## bare Rh(111), ordered monolayer of the carboxylic acid C12H25NO2 (R-COOH → RCOO* + ½ H2, R = 11-aminoundecyl), 4.02 molecules per nm², 1 per cell
rev-vdW-DF2 results
number of gauche bonds in the tails: 0 per cell
mean number of bonds to the surface: 2 per molecule
mean bond length from the molecule's O to the surface's Rh: 2.08 Å

## bare W(110) slab, Cl atom (in AlCl2; bonded to Al, and to W of the surface) of the adsorbed product of the step AlCl3 → AlCl2* + Cl*, at a coverage of 0.88/nm²
PBEsol ΔSCF on r²SCAN+rVV10 geometries results
remark: its lab check passed, but had no case like this; the product may have lower forms
core-level Cl 2p3/2 binding energy (from the Fermi level, calibrated to one measured line): 198.62 eV

## oxygen interstitial near the heterointerface of an amorphous Al2O3 film on amorphous InGaZn4O7, 0.7 Å into the amorphous Al2O3 from interface 1, bonded to 1 Al + 3 Zn at charge +1, bonded to 1 Al + 1 Ga + 1 Zn at charge -2
r2SCAN results
remark: one site in one model; a metastable level in HSE06; the glass itself may hold the carrier; the defect moves or rebonds away from this site; not converged with the cell's size; its depth differs with its charge; the same calculation in HSE06 missed its lab check
transition level above valence band of amorphous InGaZn4O7 (+1/-1): 0.12 eV

## rutile GeO2 (P42/mnm) doped with H on 1.04% of the O sites (7.5×10²⁰ cm⁻³), neutral dopants arranged periodically, fixed undoped r2SCAN cell, without spin-orbit interaction
TASK on r²SCAN geometries results
remark: the same calculation in HSE06 missed its lab check
calculated change in the band gap on doping (between the host-like band edges): 0.112 eV

## Cl/Ge(110), reaction GeCl2(g) + Cl* → GeCl3* (insertion in a surface bond) at a surface Ge atom, slab model with a 1.36 nm² lateral cell
r²SCAN+rVV10 results
remark: includes the strain of a crowded layer
zero-point correction to the activation barrier (from the adsorbed state): 0.01 eV
zero-point correction to the transition-state energy (relative to the separated reactants): 0.02 eV
zero-point correction to the adsorption energy before reaction: 0.01 eV
zero-point correction to the reaction energy (from the separated reactants to the product): 0.04 eV

## hydroxylated monoclinic HfO2(-111), with 2.3 terminal OH and 2.3 bridging OH per nm², C atom (bonded to H and 2 C) of intact adsorbed 2,2,6,6-tetramethyl-3,5-heptanedione (enol), coverage 0.57 per nm²
r²SCAN ΔSCF on r²SCAN+rVV10 geometries results
remark: not checked against measurements; at best metastable, as a reacted form is lower
core-level C 1s binding-energy shift (relative to C bonded to H and 2 C in gaseous Hthd): 0.22 eV
initial-state part of the C 1s shift (relative to C bonded to H and 2 C in gaseous Hthd): 1.18 eV
final-state (screening) part of the C 1s shift (relative to C bonded to H and 2 C in gaseous Hthd): -0.96 eV

## aluminum-doped ZnTe (F-43m) with a dopant concentration of 2.8×10²⁰ atoms/cm³ (1.56% of the zinc replaced), non-SOC calculation, ordered array of charge-neutral dopants, undoped r2SCAN+rVV10 cell parameters
LAK on r²SCAN geometries results
remark: the same calculation in HSE06 missed its lab check; the sampled k-points may miss some valleys
rise of the absorption edge (undoped host with as many electrons in jellium): 0.432 eV
optical effective mass (undoped host with as many electrons in jellium): 0.234 m_e
unscreened plasma energy (undoped host with as many electrons in jellium): 1.28 eV

## Bi on Ti's site in amorphous TiSi, mean over sites
r2SCAN results
remark: a learned potential made the glass
Bader charge of Bi: -0.26 e
Bader volume of Bi: 23.4 Å³
magnetic moment of Bi: 0 μB
distance from Bi to its nearest atom: 2.72 Å

## bare amorphous Al2O3, one impact of a neutral 25 eV Ar atom, incident along the normal, aimed at a point 0.1 Å from the highest Al atom, on a line that passes 0.10 Å from Al 0.5 Å below the top and 1.69 Å from O at the top, slab at 0 K, depths below the host's highest atom, negative above it
r²SCAN molecular dynamics results
remark: one trajectory, not a mean; a learned potential made the glass
kinetic energy of the projectile (at 56 fs): 1.28 eV
kinetic energy of the projectile (at 81.4 fs): 1.37 eV
kinetic energy of the projectile (at 106.4 fs): 1.37 eV
kinetic energy of the projectile (at 131.2 fs): 1.36 eV

## hexagonal boron nitride (P63/mmc, #194), layered hexagonal structure, uniaxial tension along [10-10], other stresses relaxed
r²SCAN+rVV10 results
strain energy (at 1% tensile strain): 2.4 meV/atom
strain energy (at 2.5% tensile strain): 14.7 meV/atom
strain energy (at 5% tensile strain): 56.7 meV/atom
strain energy (at 7.5% tensile strain): 122.8 meV/atom
strain energy (at 10% tensile strain): 209.2 meV/atom
strain energy (at 12.5% tensile strain): 311.7 meV/atom

## InAlP2 (P-4m2), Mn on Al's site, with the pure elements as reservoirs
HSE06 results
remark: a hybrid suits this metal reservoir poorly; not checked against measurements
formation energy with Fermi level in mid gap: 0.27 eV
most stable charge with Fermi level in mid gap: -1 e
formation energy with Fermi level at valence band top (charge 0): 1.09 eV
formation energy with Fermi level at valence band top (charge -1): 1.41 eV

## an O vacancy near the interface of SiO2 on Si0.5Ge0.5(001) strained to Si, 5.7 Å into the amorphous SiO2 from interface 1, total charge 0, reaction: Si-Si + HF → Si-F + H-Si
RPBE results
remark: one path at one site in one model; the reactants have a lower arrangement; not checked against measurements
energy of the initial state relative to the neutral site alone and HF in the gas: 0.57 eV

## HF-assisted hydrolysis of the Si–O bond in the SiO2 cluster model Si(OH)2F-OSi(OH)3 in aqueous solution, explicit solvation by 3 further H2O, 1 mol dm⁻³ etchant, by an associative mechanism
r²SCAN-D4/SMD//B3LYP-D4 results
remark: this method missed its lab check
Gibbs energy of the reactant complex relative to the separated reactants (25 °C): -0.4 kJ/mol
Gibbs energy of the first transition state relative to the separated reactants (Si-O forms and H transfer, 25 °C): 46.1 kJ/mol
Gibbs energy of the first intermediate relative to the separated reactants (adduct, 25 °C): 34.3 kJ/mol
Gibbs energy of the second transition state relative to the separated reactants (H transfer, 25 °C): 46.1 kJ/mol
Gibbs energy of the second intermediate relative to the separated reactants (adduct, 25 °C): 44.6 kJ/mol
Gibbs energy of the third transition state relative to the separated reactants (Si-O breaks, 25 °C): 48.6 kJ/mol

## 2D Ga2Se3 monolayer of the α-In2Se3 structure type, at +2% biaxial strain, in a form with both metals fourfold, on the polar form's lattice
r²SCAN+rVV10 results
remark: not checked against measurements
energy relative to the polar form: -3.08 meV per 5-atom cell

## clean GaAs(001) with the c(4×4)β reconstruction, reaction CCl4(g) → CCl3* + Cl* (dissociative adsorption) at the two atoms of one dimer (bare As and bare As), mid-block dimer, 1.28 nm² periodic cell
rev-vdW-DF2//r²SCAN+rVV10 results
remark: r2SCAN+rVV10 missed its lab check on barriers; its electronic state is in doubt; the path was followed in a higher electronic state; the saddle may be that of another motion
activation barrier (from the adsorbed state): 1.07 eV
transition-state energy (relative to the separated reactants): 0.68 eV
reverse barrier: 0.87 eV
overall barrier (largest rise from any state to a later one): 1.07 eV

## reaction MoO* → Mo* + O* on Si-terminated Mo3Si(110) precovered with 14.8 Si per nm², slab area 1.35 × 10⁻¹⁴ cm² per cell
RPBE//rev-vdW-DF2 results
remark: the surface itself rearranges; the layer has a lower arrangement that the search missed; the barrier may be too high, as the path starts above the reactants' lowest state; the saddle has no imaginary mode on a rigid slab; a lower path, on which other bonds change too, may exist
reverse activation barrier from the separately adsorbed products: 1.25 eV

## aqueous Ge-O scission with F⁻ as the etching species (Ge(OH)3-OGe(OH)3 cluster for GeO2), explicit solvation by 4 further H2O, 1 mol dm⁻³ etchant, by an associative mechanism
B3LYP-D4/C-PCM results
remark: this method missed its lab check
Gibbs energy rise at 25 °C (between the two points that set ωB97M-V's barrier): 48.5 kJ/mol

## isolated Cr adatom at the B-type step (triangular microfacet) on Al(111)
RPBE results
remark: the same calculation in r2SCAN+rVV10 missed its lab check on metal adatoms; the adatom is metastable, as it's lower once it enters or rearranges the surface
adsorption energy at the step's foot, from the free atom (negative if bound): -2.546 eV

## hydroxylated anatase TiO2(001), with 4.7 terminal OH per nm², band of the O-H stretch of weakly hydrogen-bonded OH bonded to Ti (2 modes per cell), 1.3 nm² cell
PBEsol results
remark: the real surface's full reconstruction is left out
mean length of the stretching bonds: 0.997 Å

## hydroxylated bixbyite In2O3(111) slab carrying 3.4 bridge-bonded OH per nm², band of the In-O stretch of O bonded to In and Mo (mixed with the Mo-Cl stretch of Cl bonded to Mo; one mode per cell) at the reacting site after the step O-H* + MoO2Cl2 → O-MoO2Cl* + HCl, computational cell 1.8 nm² in area
r²SCAN+rVV10 results
remark: the product may have lower forms
mean length of the stretching bonds: 2.308 Å
Cartesian force constant between the bond's two atoms (along the bond): 0.7 eV/Å²
share of the named motion in the band: 68 %

## V_O near the amorphous-Al2O3/SnO(001) interface, depth 2.6 Å in a-Al2O3 from interface 2, 3-fold Al-coordinated site, EF = EV(SnO), O2 molecule as reference
HISS results
remark: one site in one model; not checked against measurements
formation energy (charge +1): 6.48 eV
formation energy (charge 0): 6.42 eV

## cyclo[CH(SiCl3)CHCHCHCH](ads) → C5H5(ads) + SiCl3(ads) over Si/Ti-terminated Ti5Si3 (0001)
rev-vdW-DF2 results
remark: not checked against measurements; the program warned about an electronic state
reaction energy (each species adsorbed separately): -2.57 eV

## Zr-for-Ir substitution at the Σ5 (310)[001] symmetric tilt grain boundary in IrAl of CsCl type, substituted for Ir where the boundary is most open, one solute atom per 0.85 nm² of grain boundary
r2SCAN results
remark: not checked against measurements
segregation energy from a substitutional site in bulk IrAl (negative if bound): -2.83 eV

## luzonite Ga0.75Al0.25As (P-43m, #215), Ru interstitial (Ru_i), ordered alloy
DD-RSH-CAM results
remark: a lower state may be missing; a charge may not be stable; this method missed its lab check
highest stable charge: 2 e